Computed values

| crystal | system | functional | remark | core-level Ti 2p3/2 binding energy (from the Fermi level, calibrated to one measured line) [eV] |
|---|---|---|---|---|
| (111)-oriented TiN with O on every N site of the next growth layer and H attached to one of every three such O atoms | surface Ti atom (bonded to 3 O, and to 2 F of the adsorbate; 1.0 Å above the adsorbate-free surface's top heavy atom) beside reacted XeF2 (split into Xe (with no bond to the surface) and 2 × F (on Ti)), coverage 1.08 per nm² | RPBE ΔSCF on r2SCAN+rVV10 geometries | its lab check passed, but had no case like this; an idealized termination; its calibration, in a metal, may not carry over; other products may be lower | 456.35 |
| clean C54-TiSi₂(001) | surface Ti atom (bonded to H and 8 Si; level with the adsorbate-free surface's top heavy atom) beside intact adsorbed SiHMe3, coverage 0.64 per nm² | RPBE ΔSCF on r2SCAN+rVV10 geometries | its lab check passed, but had no case like this; the thin slab distorts; the surface is metastable, as it has a lower form; its calibration, in a metal, may not carry over; at best metastable, as a reacted form is lower | 453.79 |